Crystal; Space group; System; Method; Remark; Result
Ba3OSe2; C2/c; -; r2SCAN+U ΔSCF, scaled to measurement; -; estimated energy of Ce³⁺'s lowest 4f-5d absorption 2.51 eV
orthorhombic Bi3Pd2Sr2; No. 63; -; r2SCAN+rVV10; -; formation energy -0.70 eV per atom
Ca3Ga2Si3O12; Ia-3d; -; PBEsol, at the ground state's structure; -; estimated depth of Ce³⁺'s 5d level below the conduction band 0.75 eV
orthorhombic CeCuSi2; No. 63; -; r²SCAN; -; formation energy -0.62 eV per atom
orthorhombic C4SiV6; No. 63; -; r²SCAN; -; formation energy -0.62 eV per atom
Heusler GaNbNi2(110) surface; -; spin polarization neglected; r²SCAN; -; work function 4.38 eV
orthorhombic Ge5Y2; No. 59; dilute Cd impurity; r²SCAN; -; "heat of solution of Cd 0.46 eV; heat of solution of Cd at saturation 0.46 eV; change of volume by one atom of Cd 6.4 Å³"
cubic BeCo(100) surface; No. 221; -; RPBE; -; adsorption energy of C by RPBE 0.61 eV
defect chalcopyrite mercury gallium telluride; -; -; AFQMC on the volume (with the RPA's size correction); -; "volume by AFQMC 31.68 Å³ per atom; correction by AFQMC to the volume -0.4 %; bulk modulus by AFQMC 35 GPa"
tetragonal Ag4Se4Zr; No. 121; -; HSEsol; -; net magnetic moment 0.00 μB per atom
monoclinic ClO3SnTb; No. 12; -; HSE06; 4f levels left out; calculated band gap 4.97 eV
tetragonal Hf4N4Ta; No. 87; sulfur interstitial; r²SCAN; -; "binding energy of one added S atom 0.00 eV; volume that one added S atom takes up 12.7 Å³; change of the cell's net moment with one S atom added 0.00 μB"